Calculated properties

compound  system  functional  remark  E_ads of the unreacted molecule (negative = bound) [eV]  energy change on going from the separated reactants to the product [eV]
H-covered Si(001)-2×1 with unrebonded SB steps  reaction GeH2(g) + H* → GeH3* (insertion in a surface bond) at a surface Si atom at a step's edge, 4.73 nm² cell  r2SCAN+rVV10  not checked against measurements  -0.97  -2.12